| Formula | Symmetry | Theory | Remark | Formation energy from the elements [eV per atom] |
|---|---|---|---|---|
| orthorhombic CuAg2AsSe4 | Aem2 | PBEsol | - | -0.01 |
| monoclinic PtPd2B2 | C2 | mBEEF | doubtful: it includes the strain energy of another functional's geometry | -0.22 |
| NaGaTe2 | R-3m | r2SCAN | - | -0.55 |
| orthorhombic CoNbW6Ta2 | Amm2 | PBEsol | - | 0.02 |
| rhombohedral Ta2Pb2BaO8 | R3m | RPA@r2SCAN | - | -2.47 |
| TaRh | Pmma | PBEsol | - | -0.44 |
| Ni5AlSe2 | I4/mmm | rev-vdW-DF2 | - | -0.42 |
| Pt2S2SeTe | Cm | r2SCAN+rVV10 | - | -0.44 |
| monoclinic Zn2Au2LaMg | C2/m | LDA | - | -0.57 |
| trigonal NiAl8MoTa2 | P3m1 | SOGGA | doubtful: it includes the strain energy of another functional's geometry | -0.24 |
| Ga5PAs4 | Imm2 | MACE-MPA-0 (machine-learned potential) | - | -0.37 |
| orthorhombic MoNbSe4 | Cmm2 | rev-vdW-DF2 | - | -0.77 |
| tetragonal SnHfO4 | I-4m2 | RPA@r2SCAN | - | -2.76 |
| Ga2Al2AsSb3 | Fmm2 | r2SCAN | - | -0.30 |
| tetragonal In4Ti5Si | P4/mmm | HSE06 | doubtful: it includes the strain energy of another functional's geometry | -0.30 |
| orthorhombic SnBa3O4 | Amm2 | PBEsol | - | -2.36 |
| monoclinic Mo3TaSe6Te2 | Cm | r2SCAN+D3(BJ) | - | -0.64 |
| tetragonal K2GeBr6 | I4/m | SevenNet-l3i5 (machine-learned potential) | - | -1.19 |
| tetragonal GaPt2Hg2 | P4/mbm | r2SCAN | doubtful | -0.17 |
| Sr2TiOsO6 | Fm-3m | LAK | - | -2.74 |
| Rh2Ir4In7Sn | Pm | r2SCAN | - | -0.16 |
| trigonal WTaSSe3 | P-3m1 | r2SCAN+D3(BJ) | - | -0.83 |
| Ga2SSe2 | P-3m1 | r2SCAN+D3(BJ) | - | -0.57 |
| rhombohedral CsScSe2 | R-3m | HSE06 | - | -1.78 |
| tetragonal AuCoCaSi2 | I-4m2 | WC | doubtful: it includes the strain energy of another functional's geometry | -0.50 |
| tetragonal MnFe6Ge | P4/mmm | PBEsol | - | -0.04 |
| monoclinic CoRu4WTa2 | C2/m | r2SCAN | - | -0.06 |
| tetragonal Ni3Rh2 | I4/mmm | PET-OMat-S (machine-learned potential) | - | 0.05 |
| B5PBi2Sb2 | I-4m2 | HSE06 | doubtful: it includes the strain energy of another functional's geometry | 0.46 |
| tetragonal ZnCoZr2 | P4/mmm | r2SCAN | not the ground state; doubtful | -0.21 |
| tetragonal RhCo7 | I4/mmm | PBEsol | doubtful: it relaxed to a cell whose proportions differ from the given one's by over 8% | 0.14 |
| CrCoCuSn | P4/nmm | MS1 | doubtful: it includes the strain energy of another functional's geometry | 0.03 |